First-principles data

- MeNH2 adsorbed on amorphous SiO2 with 4.1 OH per nm², coverage 0.69 per nm², intact: HSE06-D3//r2SCAN+rVV10 (remark: the same calculation in r2SCAN+rVV10 missed its lab check; one small patch, and a learned potential made the glass; the surface is metastable, as it has a lower form) adsorption energy (negative if bound) -1.01 eV